First-principles data

We ran DFT-HSE06 on a substitutional magnesium atom next to a substitutional aluminum atom in diamond (carbon) and found that its total magnetic moment in charge state +1 is 2 Bohr magnetons, its total magnetic moment in charge state 0 is 1 Bohr magnetons and its total magnetic moment in charge state -1 is 0 Bohr magnetons. We ran DFT-HSE06 on a native oxygen interstitial next to gallium-site tin in monoclinic gallia and found that its total magnetic moment in charge state +2 is 1 Bohr magnetons and its total magnetic moment in charge state -1 is 0 Bohr magnetons. When nitrogen-site oxygen next to nitrogen-site oxygen in wurtzite aluminium nitride is calculated with DFT-HSE06, the total magnetic moment in charge state +2 is 0 Bohr magnetons, the total magnetic moment in charge state 0 is 0 Bohr magnetons and the total magnetic moment in charge state -2 is 0 Bohr magnetons. We ran DFT-HSE06 on a vacancy next to a substitutional gallium atom in diamond cubic elemental silicon and found that its total magnetic moment in charge state +1 is 0 Bohr magnetons, its total magnetic moment in charge state 0 is 1 Bohr magnetons and its total magnetic moment in charge state -1 is 2 Bohr magnetons.